When fcc Rh(100) with a H coverage of 7.8 atoms/nm², randomly deposited and annealed (mean over 2 configurations, 116 Å² surface unit cell) is calculated with PBEsol + Boltzmann transport (remark: the same calculation in r2SCAN missed its lab check), the drift-momentum loss fraction 1 − p on electron scattering (specular = 0) is 0.459 and the excess resistivity × film thickness per surface, thick-film limit is 3.08 μΩ cm nm. When bcc Mo(211) with a flat, clean surface (146 Å² surface cell) is calculated with PBEsol + Boltzmann transport (remark: the same calculation in r2SCAN missed its lab check), the drift-momentum loss fraction 1 − p on electron scattering (specular = 0) is 0.427, the one surface's contribution to (ρ − ρ0)d in a thick film, averaged over all current directions is 4.75 μΩ cm nm, the dρ/d(1/t) per surface in the thick-film limit, J ∥ [1-1-1] is 3.83 μΩ cm nm, the dρ/d(1/t) per surface in the thick-film limit, J ∥ [01-1] is 5.68 μΩ cm nm, the diffuse scattering fraction 1 - p before relaxation (0 for specular scattering) is 0.454 and the Δρ·d per surface, thick-film limit, p = 0 is 11.14 μΩ cm nm. We ran LAK + Boltzmann transport on θ-CuAl2(110) (Al-term.) + 1 Ti(ads) per cell (cut with its top layer 1.35 Å above the next (Al) layer, termination variant 1, 163 Å² surface cell) (remark: the same calculation in r2SCAN missed its lab check on pure metals) and found that its drift-momentum loss fraction 1 − p on electron scattering (specular = 0) is 0.581, its one surface's contribution to (ρ − ρ0)d in a thick film, averaged over all current directions is 7.81 μΩ cm nm, its dρ/d(1/t) per surface in the thick-film limit, J ∥ [001] is 6.81 μΩ cm nm, its dρ/d(1/t) per surface in the thick-film limit, J ∥ [1-10] is 8.81 μΩ cm nm, its per-defect diffuse scattering cross section is 31.0 Å² and its increase in ρt over the clean surface, normalized to 1 defect per nm² is 4.16 μΩ cm nm. When Al-terminated C15 Al2Lu(100) with a flat, clean surface (primitive 2D unit cell of the surface) is calculated with r2SCAN + Boltzmann transport (remark: this method missed its lab check on pure metals), the drift-momentum loss fraction 1 − p on electron scattering (specular = 0) is 0.349, the one surface's contribution to (ρ − ρ0)d in a thick film, averaged over all current directions is 8.51 μΩ cm nm, the per-surface coefficient of the 1/thickness term in thick-film resistivity along the less resistive of two perpendicular surface axes is 7.84 μΩ cm nm, the thick-film (ρ − ρ_bulk)·d per surface for current along the more resistive of two perpendicular in-plane axes is 9.20 μΩ cm nm, the diffuse scattering fraction 1 - p before relaxation (0 for specular scattering) is 0.362 and the Δρ·d per surface, thick-film limit, p = 0 is 24.40 μΩ cm nm. When MnP-type RhSi(010) with 15.6 O atoms per nm², deposited at random and annealed (mean of 2 samples, 142 Å² surface cell) is calculated with PBEsol + Boltzmann transport (remark: the same calculation in r2SCAN missed its lab check on pure metals), the drift-momentum loss fraction 1 − p on electron scattering (specular = 0) is 0.911, the one surface's contribution to (ρ − ρ0)d in a thick film, averaged over all current directions is 174.52 μΩ cm nm, the dρ/d(1/t) per surface in the thick-film limit, J ∥ [100] is 301.94 μΩ cm nm and the dρ/d(1/t) per surface in the thick-film limit, J ∥ [001] is 47.19 μΩ cm nm. We ran r2SCAN + Boltzmann transport on CsCl-type RhAl(110) with one adsorbed Ti atom per cell (100 Å² surface cell) (remark: this method missed its lab check on pure metals; a wider cell would probably scatter more) and found that its drift-momentum loss fraction 1 − p on electron scattering (specular = 0) is 0.367, its one surface's contribution to (ρ − ρ0)d in a thick film, averaged over all current directions is 10.38 μΩ cm nm, its dρ/d(1/t) per surface in the thick-film limit, J ∥ [001] is 14.67 μΩ cm nm, its dρ/d(1/t) per surface in the thick-film limit, J ∥ [1-10] is 6.04 μΩ cm nm, its per-defect diffuse scattering cross section is 26.6 Å² and its increase in ρt over the clean surface, normalized to 1 defect per nm² is 7.51 μΩ cm nm. When single Co adsorbate per surface cell on the Si-terminated (111) surface of fluorite CoSi2 (surface termination: first layer 0.77 Å above second layer ((Co)), surface unit cell area 147 Å²) is calculated with r2SCAN + Boltzmann transport (remark: this method missed its lab check on pure metals; a lower electronic state was found but not used), the drift-momentum loss fraction 1 − p on electron scattering (specular = 0) is 0.638, the excess resistivity × film thickness per surface, thick-film limit is 12.04 μΩ cm nm, the per-defect diffuse scattering cross section is 47.6 Å² and the increase in ρt over the clean surface, normalized to 1 defect per nm² is 8.98 μΩ cm nm. We ran PBEsol + Boltzmann transport on Al-terminated D022 Al3Ti(001) with a flat, clean surface (primitive 2D unit cell of the surface) (remark: the same calculation in r2SCAN missed its lab check on pure metals) and found that its drift-momentum loss fraction 1 − p on electron scattering (specular = 0) is 0.249, its excess resistivity × film thickness per surface, thick-film limit is 6.07 μΩ cm nm, its diffuse scattering fraction 1 - p before relaxation (0 for specular scattering) is 0.248 and its Δρ·d per surface, thick-film limit, p = 0 is 24.36 μΩ cm nm. We ran PBEsol + Boltzmann transport on MnP-type PdSi(010) with one adsorbed C atom per cell (137 Å² surface cell) (remark: the same calculation in r2SCAN missed its lab check on pure metals) and found that its drift-momentum loss fraction 1 − p on electron scattering (specular = 0) is 0.770, its one surface's contribution to (ρ − ρ0)d in a thick film, averaged over all current directions is 18.02 μΩ cm nm, its dρ/d(1/t) per surface in the thick-film limit, J ∥ [100] is 14.55 μΩ cm nm, its dρ/d(1/t) per surface in the thick-film limit, J ∥ [001] is 21.45 μΩ cm nm, its per-defect diffuse scattering cross section is 45.6 Å² and its increase in ρt over the clean surface, normalized to 1 defect per nm² is 10.66 μΩ cm nm. We ran r2SCAN + Boltzmann transport on Si-terminated C54 TiSi2(010) with one adsorbed O atom per cell (cut with its top layer 0.72 Å above the next (Ti) layer, 163 Å² surface cell, with a the shortest axis and c the longest) (remark: this method missed its lab check on pure metals; the bare face reconstructs in this cell) and found that its drift-momentum loss fraction 1 − p on electron scattering (specular = 0) is 0.618, its one surface's contribution to (ρ − ρ0)d in a thick film, averaged over all current directions is 11.96 μΩ cm nm, its dρ/d(1/t) per surface in the thick-film limit, J ∥ [100] is 9.96 μΩ cm nm, its dρ/d(1/t) per surface in the thick-film limit, J ∥ [001] is 14.03 μΩ cm nm, its per-defect diffuse scattering cross section is 30.3 Å² and its increase in ρt over the clean surface, normalized to 1 defect per nm² is 5.87 μΩ cm nm. We ran PBEsol+SOC + Boltzmann transport on bcc W(100) under a thin melt-quenched Ta layer (30×10¹⁴ atoms/cm² in the layer, 2-sample average, 161 Å² lateral cell) (remark: the same calculation in r2SCAN missed its lab check; a learned potential made the layer; the bare face reconstructs in this cell; so thin a layer can crystallize, which makes the result depend on the cell; the samples are probably one ordered structure) and found that its drift-momentum loss fraction 1 − p on electron scattering (specular = 0) is 0.576 and its excess resistivity × film thickness per surface, thick-film limit is 11.64 μΩ cm nm. When face-centred cubic copper (111) with a thin melt-quenched SiOCH cap layer (62×10¹⁴ atoms/cm² in the layer, 2-sample average, 89 Å² lateral cell) is calculated with LAK + Boltzmann transport (remark: the same calculation in r2SCAN missed its lab check; a learned potential made the layer), the drift-momentum loss fraction 1 − p on electron scattering (specular = 0) is 0.985 and the excess resistivity × film thickness per surface, thick-film limit is 11.57 μΩ cm nm.